We ran r²SCAN on Au$_{\mathrm{Ag}}$ in Co$_{3}$Ag (#187) (1/9 substitution) (remark: doubtful: the cells may differ in a second way, such as a distortion that only some of them made, so their differences needn't come from the stated change) and found that its ⟨d$_{NN}$⟩ (dopant site, 12-fold coordination) is 2.691 Å.
We ran r²SCAN on Ni$_{\mathrm{Au}}$ (site 1 of 3) in Au$_{5}$Cu$_{3}$ (#65) (1/20 substitution) and found that its ⟨d$_{NN}$⟩ (dopant site, 12-fold coordination) is 2.740 Å and its relative change in mean atomic volume is -1.644 %.
We ran PBEsol on Zn$_{\mathrm{In}}$ in InSn (#59) (doped with 6.25% zinc) and found that its ⟨d$_{NN}$⟩ (dopant site, 12-fold coordination) is 3.244 Å and its relative change in mean atomic volume is -1.115 %.
When Nb$_{\mathrm{La}}$ in rhombohedral LAO (1/8 substitution) is calculated with PBEsol (remark: doubtful: the result may have an error that comes from the set-up or the analysis), the ⟨d$_{NN}$⟩ (dopant site, 12-fold coordination) is 2.630 Å.
When Cu substituting for Rh in NbRh3 (Pm-3m) (16.7% Cu) is calculated with r²SCAN, the ⟨d$_{NN}$⟩ (dopant site, 12-fold coordination) is 2.723 Å and the relative change in mean atomic volume is -1.274 %.
We ran r²SCAN on Au$_{\mathrm{Ag}}$ (site 1 of 5) in Ag$_{12}$AlSn$_{3}$ (#123) (doped with 4.17% gold) and found that its ⟨d$_{NN}$⟩ (dopant site, 12-fold coordination) is 2.894 Å and its relative change in mean atomic volume is -0.019 %.